amorphous SiO2 with 4.1 OH/nm², reaction [C4H10O3P]* + Mo(CO)6 → [C4H10O3P]Mo(CO)5* + CO at a full inhibitor layer of butylphosphonic acid (bound by BuPO3H2 + OH* → PC4H10O3* + H2O; 3.4 per nm²), less one molecule per cell,, A = 1.45 nm², P = 10 Pa by transition-state theory on rev-vdW-DF2//r²SCAN+rVV10 (remark: not checked against measurements; an unconfirmed saddle; one patch of a glass that a learned potential made; the separated products may be too high; the slab has a lower form; with estimated vibrations) → log10 of the net rate per site in s⁻¹ at 150 °C, ignoring competing reactions -7.2, log10 of the net rate per site in s⁻¹ at 250 °C, ignoring competing reactions -5.9, log10 of the net rate per site in s⁻¹ at 350 °C, ignoring competing reactions -4.9
β-Si3N4(0001) with 6.0 OH/nm² and 6.0 NH/nm², reaction OH* + AcOH → OAc* + H2O (AcOH = acetic acid), A = 1.50 nm², P = 10 Pa by transition-state theory on optB88-vdW//r²SCAN+rVV10 (remark: r2SCAN+rVV10 missed its lab check on sticking probabilities; the slab has a lower form) → log10 of the net rate per site in s⁻¹ at 150 °C, ignoring competing reactions -11.7, log10 of the net rate per site in s⁻¹ at 250 °C, ignoring competing reactions -9.7, log10 of the net rate per site in s⁻¹ at 350 °C, ignoring competing reactions -8.2, log10 of the net rate per site in s⁻¹ at 450 °C, ignoring competing reactions -7.2
clean Ru(0001), reaction Ru(EtCp)2 → C14H17Ru* + H* (by C-H scission; Ru(EtCp)2 = bis(ethylcyclopentadienyl)ruthenium) at a full inhibitor layer of methanethiol (bound by MeSH → CH3S* + ½ H2; 6.3 per nm²), A = 1.57 nm², P = 10 Pa by transition-state theory on rev-vdW-DF2//r²SCAN+rVV10 (remark: not checked against measurements; a spectator ligand has slipped on or left its metal; assumes that the H is carried off; the inhibitors move aside, over an unknown barrier; with estimated vibrations) → log10 of the net rate per site in s⁻¹ at 150 °C, ignoring competing reactions -35.4, log10 of the net rate per site in s⁻¹ at 250 °C, ignoring competing reactions -28.9, log10 of the net rate per site in s⁻¹ at 350 °C, ignoring competing reactions -24.5
amorphous HfO2 with 6.7 OH/nm², reaction O-[C4H12NSi]* + HfCp(NMe2)3 → O-Hf(C5H5)(NMe2)2* + [C4H12NSi]NMe2 (HfCp(NMe2)3 = (cyclopentadienyl)tris(dimethylamido)hafnium) at a full inhibitor layer of bis(dimethylamino)dimethylsilane (bound by SiMe2(NMe2)2 + H* → SiC4H12N* + C2H7N; 1.7 per nm²), A = 1.19 nm², P = 10 Pa by transition-state theory on optB88-vdW//r²SCAN+rVV10 (remark: not checked against measurements; a higher saddle may lie on the way; an unconfirmed saddle; one patch of a glass that a learned potential made; other bonds change too; with estimated vibrations) → log10 of the net rate per site in s⁻¹ at 150 °C, ignoring competing reactions -20.5, log10 of the net rate per site in s⁻¹ at 250 °C, ignoring competing reactions -17.9, log10 of the net rate per site in s⁻¹ at 350 °C, ignoring competing reactions -16.2
bare W(110), reaction [C4H12NSi]* + Mo(NtBu)2(NMe2)2 → NMe2* + [C4H12NSi]Mo(NtBu)2(NMe2)* (Mo(NtBu)2(NMe2)2 = bis(tert-butylimido)bis(dimethylamido)molybdenum) at a full inhibitor layer of bis(dimethylamino)dimethylsilane (bound by SiMe2(NMe2)2 → SiC4H12N* + C2H6N*; 1.3 per nm²), 1.48 nm² cell, gas at 10 Pa by transition-state theory on rev-vdW-DF2//r²SCAN+rVV10 (remark: not checked against measurements; a higher saddle may lie on the way; with estimated vibrations) → log10 of the net rate per site in s⁻¹ at 150 °C, ignoring competing reactions -40.1, log10 of the net rate per site in s⁻¹ at 250 °C, ignoring competing reactions -33.7, log10 of the net rate per site in s⁻¹ at 350 °C, ignoring competing reactions -29.4
amorphous Al2O3 with 7.2 OH/nm², reaction O-H* + GaMe3 → O-GaMe2* + CH4 (GaMe3 = trimethylgallium) at a full inhibitor layer of aniline (bound by aniline + OH* → C6H6N* + H2O; 4.5 per nm²), A = 1.11 nm², P = 10 Pa by transition-state theory on optB88-vdW//r²SCAN+rVV10 (remark: not checked against measurements; one patch of a glass that a learned potential made; the slab has a lower form; with estimated vibrations) → log10 of the net rate per site in s⁻¹ at 150 °C, ignoring competing reactions -15.5, log10 of the net rate per site in s⁻¹ at 250 °C, ignoring competing reactions -13.2, log10 of the net rate per site in s⁻¹ at 350 °C, ignoring competing reactions -11.7